DFT results

When Hf2NbAl (Cmcm) is calculated with r2SCAN, the shear modulus is 52 GPa and the Young's modulus is 137 GPa.
We ran r2SCAN on Mn$_2$Fe$_3$Al$_4$ (I4/mmm, no. 139) and found that its shear modulus is 74 GPa and its Young's modulus is 185 GPa.
When FeSn2 (I4/mcm) is calculated with r2SCAN, the shear modulus is 61 GPa and the Young's modulus is 147 GPa.
We ran r2SCAN on Heusler Ni$_2$FeSi and found that its shear modulus is 53 GPa and its Young's modulus is 146 GPa.
We ran r2SCAN on ZrSnO$_4$ (P2/c, no. 13) and found that its shear modulus is 79 GPa and its Young's modulus is 208 GPa.
Experiment gives S (Fddd) a Young's modulus of 19.5 GPa. Experiment gives S (amorphous, glassy) a shear modulus of 2.1 GPa (273 K). We ran r²SCAN+rVV10 on S (R$\bar{3}$, no. 148) and found that its shear modulus is 9 GPa and its Young's modulus is 23 GPa.
When CoNb3S6 (P6322) is calculated with r2SCAN, the shear modulus is 62 GPa and the Young's modulus is 151 GPa.
We ran r2SCAN on Al(SeH)Se (Pca2$_1$, no. 29) and found that its shear modulus is 10 GPa and its Young's modulus is 24 GPa.